{"formula": "free-standing ZrO2 slab (parent phase: tetragonal P42/nmc, orientation: (101), cation layers: 6)", "case": "indexed with a = 3.6 Å, b = 3.6 Å, c = 5.2 Å, no adsorbates, La-doped in the second cation layer, 2 La on Zr sites and 1 O vacancy per 45 Å² cell", "xc": "r2SCAN+rVV10", "remark": "not checked against measurements; the doped film is only metastable", "La solution energy with hexagonal La2O3 as reactant and monoclinic ZrO2 as product [eV per La]": -0.267, "E_vac offset change vs. undoped film (dopant-side face − far face) [eV]": -1.24}
{"formula": "slab model of the monoclinic HfO2 (-111) surface (P21/c, free-standing, 6 cation layers)", "case": "La-doped in the top cation layer, 2 La on Hf sites and 1 oxygen vacancy per 44 Å², unpassivated", "xc": "r2SCAN+rVV10", "remark": "not checked against measurements", "La solution energy with hexagonal La2O3 as reactant and monoclinic HfO2 as product [eV per La]": -0.537, "E_vac offset change vs. undoped film (dopant-side face − far face) [eV]": -1.67}
{"formula": "unsupported 6-cation-layer (100) slab cleaved from ferroelectric o-Hf0.5Zr0.5O2 (Pca21)", "case": "polar axis c, Hf and Zr in alternate planes, 1×2 cell, bare, doped with 2 La for Hf and 1 O vacancy per 51 Å² cell, dopants in the second cation layer at the face with the lower vacuum level before doping", "xc": "r2SCAN+rVV10", "remark": "not checked against measurements", "La solution energy with hexagonal La2O3 as reactant and monoclinic HfO2 as product [eV per La]": 0.746, "dopant-induced change in the vacuum energy difference across the slab (surface with higher E_vac before doping minus the opposite surface) [eV]": 0.88}